First-principles data

Crystal & Symmetry & Case & measured & Functional & Theoretical band-gap energy [eV] \\
\hline
TiSSe & - & 2D sheet, using the SnSSe cell parameters & - & DFT-HSE06 & 1.05 \\
cubic ordered Mg$_{0.75}$Zn$_{0.25}$O & Pm$\bar{3}$m & - & - & HSE06@PBE & 4.21 \\
periclase (magnesium monoxide) & - & (001) biaxial strain, ε$_{∥}$ = +2.4%, ε$_{⊥}$ = 0 & unstrained MgO (rock-salt, Fm-3m): band gap = 7.8 eV (approximate) & HSE06@PBE & 6.00 \\
orthorhombic YHfC$_{4}$ & Pmmm & (001) biaxial strain, ε$_{∥}$ = +1%, ε$_{⊥}$ = 0 & - & DFT-PBEsol & 0.00 \\
monoclinic zinc tin nitride (ZnSnN$_{2}$) & P2$_{1}$/c & - & - & LAK & 0.76 \\
tetragonal Cs$_{2}$SiCl$_{2}$F$_{4}$ & I4/mmm & +1% biaxial strain parallel to (110) & - & DFT (LDA) & 5.09 \\
MgZnGa4O8 & F-43m & -2.4% biaxial strain in the (110) plane & unstrained Zn0.5Mg0.5Ga2O4 (alloy, spinel, Fd-3m): band gap = 4.75 eV (single crystal) & DFT-PBE & 2.71 \\
rhombohedral MgBeZn$_{2}$S$_{4}$ & R3m & - & - & LDA (VWN) & 2.56 \\
orthorhombic Ge$_{2}$Si$_{5}$C & Pmm2 & - & - & GFN1-xTB (tight binding) & 0.00 \\
hexagonal SrAuAs & P6$_{3}$/mmc & +1.5% biaxial strain parallel to (10$\bar{1}$0) & - & DFT-PBE & 0.00 \\
rhombohedral ordered CdSe$_{0.5}$Te$_{0.5}$ & R3m & (0001) biaxial strain, ε$_{∥}$ = +2.4%, ε$_{⊥}$ = 0 & - & HSEsol & 0.83 \\
TeCl2 & P42/mnm & - & - & HSE06@PBE & 1.75 \\
trigonal ordered In$_{0.5}$Ga$_{0.5}$P$_{0.5}$As$_{0.5}$ & P3m1 & - & - & DFT-HSE06 & 0.42 \\
B2AlP2As & P3m1 & +2.4% uniaxial strain along [0001], other dimensions held & - & GW (G0W0 from PBE) & 1.16 \\
cubic Mg$_{2}$AgCd & Fm$\bar{3}$m & ε_[111] = -1%, uniaxial & - & DFT (LDA) & 0.00 \\
Ni3GeSi2 & P21/m & - & - & DFT (LDA) & 0.00 \\